Calculations on Mg₂Ni₃In (space group R3̄m) with DFT (PBEsol) yield a lowest optical phonon at the zone centre (negative if imaginary) of 83.01 cm⁻¹, a resistivity from phonons at 300 K (in the basal plane) of 27.85 μΩ cm, a resistivity from phonons at 300 K (along c) of 12.23 μΩ cm, an electron-phonon coupling constant λ of 0.220 and an electrons' mean free path at 300 K of 8.486 nm.

With r2SCAN+D3(BJ), we obtain for Sn₃S₃Se₂Te (space group R3) a lowest optical phonon at the zone centre (negative if imaginary) of 65.38 cm⁻¹.

With DFT (PBEsol), we obtain for RbBiSTe (space group R3m) a lowest optical phonon at the zone centre (negative if imaginary) of 54.61 cm⁻¹, a mean electronic relative permittivity of 9.841, a mean lattice thermal conductivity at 300 K of 1.512 W/(m K), a lattice thermal conductivity across the c axis at 300 K of 1.715 W/(m K), a lattice thermal conductivity along the c axis at 300 K of 1.104 W/(m K) and a mean lattice thermal conductivity at 300 K with a single isotope of each element of 1.517 W/(m K).

Calculations on In2Al2NP3 (space group Amm2) with r2SCAN meta-GGA yield a lowest optical phonon at the zone centre (negative if imaginary) of 56.21 cm⁻¹.

Calculations on AgNi₂InSb (space group P3m1) with DFT (PBEsol) yield a lowest optical phonon at the zone centre (negative if imaginary) of 88.88 cm⁻¹, a resistivity from phonons at 300 K (in the basal plane) of 9.034 μΩ cm, a resistivity from phonons at 300 K (along c) of 25.82 μΩ cm, an electron-phonon coupling constant λ of 0.210 and an electrons' mean free path at 300 K of 12.56 nm.

Calculations on Ag₂CuAl₆ (space group P3̄m1) with PET-OMAD-S (machine-learned potential) yield a lowest optical phonon at the zone centre (negative if imaginary) of 64.02 cm⁻¹.

Calculations on Li₅PS (space group P4/mmm) (-0.8% uniaxial strain along [001]) with DFT (PBEsol) yield a lowest optical phonon at the zone centre (negative if imaginary) of 164.9 cm⁻¹, a mean electronic relative permittivity of 5.826, a long-wavelength refractive index (mean over directions) of 2.414 and a birefringence (extraordinary less ordinary index) of -0.017.

With r2SCAN meta-GGA, we obtain for WC-type ruthenium monoboride a lowest optical phonon at the zone centre (negative if imaginary) of 534.1 cm⁻¹.

Calculations on Cs₃AuCl₂ (space group I4/mmm) with DFT (PBEsol) yield a lowest optical phonon at the zone centre (negative if imaginary) of 18.93 cm⁻¹, a mean electronic relative permittivity of 3.038, a long-wavelength refractive index (mean over directions) of 1.743 and a birefringence (extraordinary less ordinary index) of -0.058.

Calculations on NaYOsH6 (space group F-43m) with PET-MAD-S 1.6 (machine-learned potential) yield a lowest optical phonon at the zone centre (negative if imaginary) of 150.5 cm⁻¹.

Calculations on SnGe₃S₂Se₂ (space group R3m) (-0.5% biaxial strain in the (0001) plane) with PET-OMat-S (machine-learned potential) yield a lowest optical phonon at the zone centre (negative if imaginary) of 41.12 cm⁻¹.

With PET-OMat-S (machine-learned potential), we obtain for dimanganese arsenide (space group P4/nmm) (+3% uniaxial strain along [100], other dimensions held) a lowest optical phonon at the zone centre (negative if imaginary) of 60.76 cm⁻¹.

With DFT (PBEsol), we obtain for TlGa3Al2N6 (space group P3m1) a lowest optical phonon at the zone centre (negative if imaginary) of 48.23 cm⁻¹.

Calculations on Sn3GeO4 (space group Pm) with r2SCAN+rVV10 yield a lowest optical phonon at the zone centre (negative if imaginary) of 19.07 cm⁻¹.

With MACE-MPA-0 (machine-learned potential), we obtain for Ca₂Cu₂PAs (space group P6̄m2) a lowest optical phonon at the zone centre (negative if imaginary) of 83.88 cm⁻¹.

With HSE06 hybrid DFT, we obtain for Sc₄AsSe₃ (space group Cmmm) (+1% biaxial strain in the (001) plane) a lowest optical phonon at the zone centre (negative if imaginary) of 85.86 cm⁻¹.

Calculations on MgScPdSn (space group F-43m) with BLYP yield a lowest optical phonon at the zone centre (negative if imaginary) of 28.85 cm⁻¹.

Calculations on CaZnAsI (space group R3̄m) with r2SCAN+D3(BJ) yield a lowest optical phonon at the zone centre (negative if imaginary) of 31.46 cm⁻¹.

Calculations on Y₂Ir₂Cu (space group Immm) (-4.5% uniaxial strain along [010], other dimensions held) with r2SCAN meta-GGA yield a lowest optical phonon at the zone centre (negative if imaginary) of 92.87 cm⁻¹.

With DFT (PBEsol), we obtain for Ti₅InAl₄ (space group P4/mmm) a lowest optical phonon at the zone centre (negative if imaginary) of 71.23 cm⁻¹, a resistivity from phonons at 300 K (in the basal plane) of 16.86 μΩ cm, a resistivity from phonons at 300 K (along c) of 59.55 μΩ cm, an electron-phonon coupling constant λ of 0.387 and an electrons' mean free path at 300 K of 5.327 nm.

Calculations on Cs₂LiInCl₆ (space group P3̄m1) (+1.5% uniaxial strain along [1-100], other dimensions held) with DFT (PBEsol) yield a lowest optical phonon at the zone centre (negative if imaginary) of 31.85 cm⁻¹.

Calculations on Ba2ZnCd3Ge4 (space group C222) with PET-MAD-S 1.6 (machine-learned potential) yield a lowest optical phonon at the zone centre (negative if imaginary) of 26.33 cm⁻¹.

With PET-OMat-S (machine-learned potential), we obtain for Sr₂YScNi₄Zn₂ (space group C222) a lowest optical phonon at the zone centre (negative if imaginary) of 60.26 cm⁻¹.

With HSE06 hybrid DFT, we obtain for YLa (space group P3̄m1) a lowest optical phonon at the zone centre (negative if imaginary) of 39.28 cm⁻¹.